| formula | symmetry | case | theory | result |
|---|---|---|---|---|
| LiTl2MnCl5 | Cmc21 | - | r²SCAN+U+rVV10 shifted to the HSE06 gap | onset of direct absorption at 1 per μm 3.99 eV; calculated onset above band gap 0.30 eV; onset of direct absorption at 10 per μm 4.93 eV; direct absorption at 589 nm 0.00 per μm; efficiency of an ideal solar cell 0.5 μm thick by direct absorption 0.0 % |
| Ag3F8Sb | C222 | 121Sb Mössbauer spectrum | r²SCAN+rVV10 | isomer shift against InSb (Sb) 9.75 mm/s; quadrupole coupling (Sb) 2.02 mm/s; field gradient Vzz (Sb) -4.61 ×10²¹ V/m²; field gradient's asymmetry (Sb) 0.87 |
| Ag2BeGeSe4 | I-4 | - | r2SCAN meta-GGA | shear modulus 18.5 GPa; Young's modulus 50.2 GPa; Poisson ratio 0.36; density 5.53 g/cm³; hydrostatic bulk modulus 58.9 GPa; universal anisotropy index 0.61 |
| LiNbO3-type zinc tin trioxide | R3c | - | r2SCAN meta-GGA | field gradient Vzz (Zn) 5.84 ×10²¹ V/m²; field gradient's asymmetry (Zn) 0.00; quadrupole coupling size (Zn) 17.2 MHz; highest NQR line (Zn) 5.16 MHz; field gradient Vzz (Sn) 1.14 ×10²¹ V/m²; field gradient's asymmetry (Sn) 0.00 |